## Sc<sub>3</sub>Ga (311) [Pm-3m, cubic], film thickness 7.8 Å
r2SCAN+SOC results
surface energy: 1.37 J/m²

## tantalum ditelluride, Ta-site vanadium in a sheet, on 1 of 12 sublattice sites
mBEEF results
remark: doubtful: the moment doesn't fit the electron count, so bands are partly filled on this k-mesh
calculated HOMO-LUMO energy gap ΔE<sub>HL</sub>: 0.030 eV

## In<sub>5</sub>BAs<sub>6</sub> [Pm, monoclinic]
MS2 results
remark: doubtful: it includes the strain energy of another functional's geometry
ΔE<sub>f</sub>: -0.05 eV per atom

## PtPd<sub>9</sub>Au<sub>2</sub> [P4/mmm, tetragonal]
r2SCAN+SOC results
electronic DOS in a window of about ±0.4 eV centered on the Fermi energy: 1.382 states/eV per atom